Simulation summary

Boltzmann equation in PET-MAD, on a structure that the potential relaxed and DFT didn't gives Cd1 Se5 Sr4 in I4 (temperature: 300) a ratio of coherences' conductivity κ_C to total lattice thermal conductivity at 300 K (Boltzmann equation, machine-learned force field) of 19 %, a τ_4ph⁻¹/τ_tot⁻¹ for heat-carrying phonons at T = 300 K (machine-learned potential, Boltzmann equation) of 15 % and a phonon MFP at 50% of cumulative κ_L at 300 K from the Boltzmann transport equation with an MLIP of 9.5 nm.

r2SCAN predicts that Ag1 Ca1 Cd1 La1 in P4mm has a calculated density of 5.98 g/cm^3, a ΔE vs. competing phases of 38 meV/atom, a cohesive energy of 2.81 eV/atom and a density of states at the Fermi level of 0.72 per eV per atom.

r2SCAN predicts that Re1 Tc5 Ti2 in R-3m has a calculated energy gap of 0.00 eV.

r2SCAN predicts that CsNbF6 in R-3 has a magnetization M of 0.00 Bohr magnetons per atom.